{"compound": "gas-phase reaction TiCl4(OH2) → TiCl4 + H2O", "method": "a collision-limit estimate on ωB97M-V//PBE0-D3(BJ)", "remark": "not checked against measurements", "log10 of an upper bound on the high-pressure rate constant in s⁻¹ (200 °C)": 12.9}
{"compound": "gas-phase reaction ZrCl → Zr + Cl", "method": "a collision-limit estimate on r²SCAN-D4//PBE0-D3(BJ)", "remark": "not checked against measurements; spin-orbit coupling is treated only roughly; a ground state's spin is unsure", "log10 of an upper bound on the high-pressure rate constant in s⁻¹ (200 °C)": -40.1, "log10 of an upper bound on the high-pressure rate constant in s⁻¹ (300 °C)": -30.5, "log10 of an upper bound on the high-pressure rate constant in s⁻¹ (400 °C)": -23.8}
{"compound": "the gas-phase reaction TeMe(NH2) → TeMe + NH2", "method": "a collision-limit estimate on CCSD(T)//PBE0-D3(BJ)", "remark": "not checked against measurements; spin-orbit coupling is treated only roughly", "log10 of an upper bound on the high-pressure rate constant in s⁻¹ (200 °C)": -6.3, "log10 of an upper bound on the high-pressure rate constant in s⁻¹ (300 °C)": -2.1, "log10 of an upper bound on the high-pressure rate constant in s⁻¹ (400 °C)": 0.8}
{"compound": "gas-phase reaction AlMe2(NMe2) → AlMe2 + NMe2", "method": "a collision-limit estimate on PBE0-D3(BJ)", "remark": "not checked against measurements", "log10 of an upper bound on the high-pressure rate constant in s⁻¹ (200 °C)": -21.9, "log10 of an upper bound on the high-pressure rate constant in s⁻¹ (300 °C)": -14.7, "log10 of an upper bound on the high-pressure rate constant in s⁻¹ (400 °C)": -9.6}
{"compound": "gas-phase reaction P(OtBu)3 → P(OtBu)2 + OtBu", "method": "a collision-limit estimate on ωB97M(2)//PBE0-D3(BJ)", "remark": "not checked against measurements", "log10 of an upper bound on the high-pressure rate constant in s⁻¹ (200 °C)": -21.6, "log10 of an upper bound on the high-pressure rate constant in s⁻¹ (300 °C)": -14.2, "log10 of an upper bound on the high-pressure rate constant in s⁻¹ (400 °C)": -8.9}
{"compound": "gas-phase reaction Ti(NMe2)3(OiPr) → Ti(NMe2)3 + OiPr", "method": "a collision-limit estimate on CCSD(T)//PBE0-D3(BJ)", "remark": "not checked against measurements", "log10 of an upper bound on the high-pressure rate constant in s⁻¹ (200 °C)": -32.3, "log10 of an upper bound on the high-pressure rate constant in s⁻¹ (300 °C)": -23.3, "log10 of an upper bound on the high-pressure rate constant in s⁻¹ (400 °C)": -16.9}
{"compound": "the gas-phase reaction InCl2(NHiPr) → InCl2 + NHiPr", "method": "a collision-limit estimate on CCSD(T)//PBE0-D3(BJ)", "remark": "not checked against measurements", "log10 of an upper bound on the high-pressure rate constant in s⁻¹ (200 °C)": -10.1, "log10 of an upper bound on the high-pressure rate constant in s⁻¹ (300 °C)": -4.9, "log10 of an upper bound on the high-pressure rate constant in s⁻¹ (400 °C)": -1.2}
{"compound": "gas-phase reaction WOF4(NMe3) → WOF4 + NMe3", "method": "a collision-limit estimate on r²SCAN-D4//PBE0-D3(BJ)", "remark": "not checked against measurements", "log10 of an upper bound on the high-pressure rate constant in s⁻¹ (200 °C)": 6.6, "log10 of an upper bound on the high-pressure rate constant in s⁻¹ (300 °C)": 8.6, "log10 of an upper bound on the high-pressure rate constant in s⁻¹ (400 °C)": 10.0}
{"compound": "gas-phase reaction ZnClBr → ZnCl + Br", "method": "a collision-limit estimate on r²SCAN-D4//PBE0-D3(BJ)", "remark": "not checked against measurements", "log10 of an upper bound on the high-pressure rate constant in s⁻¹ (200 °C)": -24.7, "log10 of an upper bound on the high-pressure rate constant in s⁻¹ (300 °C)": -17.5, "log10 of an upper bound on the high-pressure rate constant in s⁻¹ (400 °C)": -12.5}
{"compound": "gas-phase reaction Rh(iPr-amd)(cod) → Rh(iPr-amd) + cod", "system": "cod: 1,5-cyclooctadiene, iPr-amd: N,N'-diisopropylacetamidinato", "method": "a collision-limit estimate on ωB97M(2)//PBE0-D3(BJ)", "remark": "not checked against measurements; the functionals disagree widely; a ground state's spin is unsure", "log10 of an upper bound on the high-pressure rate constant in s⁻¹ (200 °C)": -21.7, "log10 of an upper bound on the high-pressure rate constant in s⁻¹ (300 °C)": -14.2, "log10 of an upper bound on the high-pressure rate constant in s⁻¹ (400 °C)": -9.0}
{"compound": "the gas-phase reaction ZnH(SiMe3) → ZnH + SiMe3", "method": "a collision-limit estimate on ωB97M-V//PBE0-D3(BJ)", "remark": "not checked against measurements", "log10 of an upper bound on the high-pressure rate constant in s⁻¹ (200 °C)": -13.6, "log10 of an upper bound on the high-pressure rate constant in s⁻¹ (300 °C)": -8.2, "log10 of an upper bound on the high-pressure rate constant in s⁻¹ (400 °C)": -4.4}
{"compound": "gas-phase reaction Be(OtBu)2 → Be(OtBu) + OtBu", "method": "a collision-limit estimate on PBE0-D3(BJ)", "remark": "not checked against measurements", "log10 of an upper bound on the high-pressure rate constant in s⁻¹ (200 °C)": -35.7, "log10 of an upper bound on the high-pressure rate constant in s⁻¹ (300 °C)": -26.1, "log10 of an upper bound on the high-pressure rate constant in s⁻¹ (400 °C)": -19.4}
{"compound": "gas-phase reaction InH2I → InHI + H", "method": "a collision-limit estimate on ωB97M-V//PBE0-D3(BJ)", "remark": "not checked against measurements", "log10 of an upper bound on the high-pressure rate constant in s⁻¹ (200 °C)": -15.1, "log10 of an upper bound on the high-pressure rate constant in s⁻¹ (300 °C)": -9.5, "log10 of an upper bound on the high-pressure rate constant in s⁻¹ (400 °C)": -5.6}
{"compound": "the gas-phase reaction SiH3(NEt2) → SiH3 + NEt2", "method": "a collision-limit estimate on ωB97M-V//PBE0-D3(BJ)", "remark": "not checked against measurements", "log10 of an upper bound on the high-pressure rate constant in s⁻¹ (200 °C)": -22.3, "log10 of an upper bound on the high-pressure rate constant in s⁻¹ (300 °C)": -15.2, "log10 of an upper bound on the high-pressure rate constant in s⁻¹ (400 °C)": -10.2}
{"compound": "gas-phase reaction Ba(OH)2 → Ba(OH) + OH", "method": "a collision-limit estimate on CCSD(T)//PBE0-D3(BJ)", "remark": "not checked against measurements", "log10 of an upper bound on the high-pressure rate constant in s⁻¹ (200 °C)": -31.3, "log10 of an upper bound on the high-pressure rate constant in s⁻¹ (300 °C)": -22.9, "log10 of an upper bound on the high-pressure rate constant in s⁻¹ (400 °C)": -17.1}
{"compound": "the gas-phase reaction ZnMeCl → ZnCl + Me", "method": "a collision-limit estimate on CCSD(T)//PBE0-D3(BJ)", "remark": "not checked against measurements", "log10 of an upper bound on the high-pressure rate constant in s⁻¹ (200 °C)": -18.2, "log10 of an upper bound on the high-pressure rate constant in s⁻¹ (300 °C)": -11.9, "log10 of an upper bound on the high-pressure rate constant in s⁻¹ (400 °C)": -7.5}